DFT results

According to HSE, trigonal SnSi₅ (P-3m1) has a calculated band gap of 0.4 eV.
At the r2SCAN+rVV10 level, orthorhombic TlBi (Pmma) shows an energy of formation of 0.0 eV per atom.
At the r²SCAN level, the orthorhombic FeNiPt(011) surface (Imm2) shows a surface energy of 2.1 J/m².
At the r2SCAN+U level, the tetragonal Cd₂NiO₄(001) surface (P4₁22) (treated as non-magnetic) shows a surface energy of 1.0 J/m².
According to r²SCAN, tetragonal Be₂GeO₄ (I-42d) has a net moment of 0.0 μB per atom.
According to r²SCAN, monoclinic MgCd₂ZnSb₄ (Pc) has a calculated band gap of 0.5 eV.
At the GGA-PBEsol level, hexagonal LaPd₂Cd₃ (P6/mmm) shows a net moment of 0.0 μB per atom.
According to r2SCAN+rVV10, orthorhombic ZrAu₃ (Pmmn) has a volume of 18 Å³ per atom.
According to HSEsol, TlBiSe2 (R-3m) has a calculated band gap of 0.4 eV.
At the r2SCAN+D4 level, GeTe (Cmc21) shows a calculated least direct gap of 1.12 eV.
According to r²SCAN, orthorhombic germanium diarsenide (Pmc2₁) has a density of 4.65 g/cm³, an energy above competing phases of 5 meV/atom and a cohesive energy of 3.27 eV/atom.
According to r²SCAN, the trigonal ScGa₃S₆(30-31) surface (P-31c) has an ionization potential of 6.8 eV.
According to r²SCAN, the trigonal Fe₃CoSi₄(11-20) surface (P3₁) has a surface energy of 2.1 J/m².
According to r²SCAN, Li2AgIn2AlTe6 (I-42d) has a volume of 32 Å³ per atom.
According to r²SCAN, tetragonal NaSr₄Al₂B₈O₁₈Cl₃ (P4₂nm) has an electronic permittivity of 2.71, a lowest optical vibration at Γ of -22 cm⁻¹ and a highest vibration at Γ, with the longitudinal shift of 1477 cm⁻¹.
At the r²SCAN level, tetragonal TaNbNi₄Zn₂ (P4/mmm) shows a bulk modulus of 202 GPa.
According to HSE06, with a core hole, Sn3W2O9 (P-1) (element: O) has a range of the O 1s binding energies over the sites in HSE06 of 0.66 eV.
At the r²SCAN level, the orthorhombic Mn₂GeN₃(100) surface (Cmc2₁) shows a surface energy of 1.7 J/m².
At the r²SCAN level, Sc6Sb2TeI6 (P-3m1) shows a shear modulus of 11 GPa and a Young's modulus of 28 GPa.
At the r²SCAN level, MoSi2-type OsAl₂ (temperature: 300) shows a lattice thermal conductivity along c at 300 K by the Boltzmann equation in r2SCAN of 22.80 W/(m K).
According to r²SCAN, cubic gadolinium pyrogermanate has a net moment of 0.0 μB per atom.
According to HSE, tetragonal chromium(II) fluoride (P4₂/mnm) has a calculated band gap of 3.4 eV.
According to r²SCAN, chalcopyrite zinc silicon nitride has an energy of formation of -1.0 eV per atom.
According to optB86b-vdW, rhombohedral Nb₃As₂Te₂ (R3m) has a volume of 21 Å³ per atom.
At the Meep, on r2SCAN level, monoclinic TaVMoSi₆ (P2) shows a wire-grid extinction ratio at 365 nm of 55.5 dB and a wire-grid transmittance at 365 nm of 58 %.
At the r²SCAN level, tetragonal La₂ScCu₃Sb₄ (I-42d) shows an energy of formation of -0.8 eV per atom.
At the GGA-PBEsol level, tetragonal MgCoGe (P4/nmm) shows a volume of 15 Å³ per atom.
According to r2SCAN+rVV10, cubic Hg₆GeTe₄S₄ (F-43m) has a shear modulus of 13 GPa and a Young's modulus of 35 GPa.
According to r²SCAN, cubic Mn₂TaGa (Fm-3m) has a bulk modulus of 114 GPa.
According to r²SCAN, monoclinic MnIr₂Se₄ (P2/m) has an energy of formation of -0.3 eV per atom.
At the r2SCAN+U level, the (211) surface of Ni2In2O7 (Fd-3m) (no spin) (remark: may be polar) shows a surface energy of 1.9 J/m².
At the r2SCAN+rVV10 level, tetragonal Tl₂CdSiS₄ (I-42m) shows a density of 5.84 g/cm³, an energy above competing phases of 14 meV/atom and a cohesive energy of 3.60 eV/atom.